DFT results

formula & space group & system & functional & result \\
\hline
CdBr2 & - & sheet & r²SCAN+rVV10 & ionization potential 7.6 eV \\
GaPN2O & Cm & -3% biaxial strain in the (001) plane & HSE06@PBE & calculated smallest direct gap 5.883 eV \\
YLuSi$_2$O$_7$ & C2 & under uniaxial strain of +2.25% in the [010] direction, other dimensions fixed & HSE06@PBE & calculated smallest direct gap 6.619 eV \\
In$_2$PI & P3m1 & - & PBE+D3(BJ) & calculated band gap 0.0 eV \\